First-principles data

Task: estimate the harmonic transition-state theory on r²SCAN+rVV10//rev-vdW-DF2 result for Mo–C$_6$H$_6$ bond cleavage in adsorbed Mo(C$_6$H$_6$), giving Mo* + C$_6$H$_6$*, on Mo(321) (remark: the same calculation in rev-vdW-DF2 missed its lab check on barriers; the barrier may be far too high, as the path may not begin at the reactant's lowest pose; DFT didn't follow the whole path).
Answer: decadic logarithm of the forward rate coefficient in s⁻¹ at 200 °C 0.6, decadic logarithm of the forward rate coefficient in s⁻¹ at 300 °C 2.8, decadic logarithm of the forward rate coefficient in s⁻¹ at 400 °C 4.3 and log10 k$_b$ (s⁻¹ per site, unit coverages) at 300 °C 4.1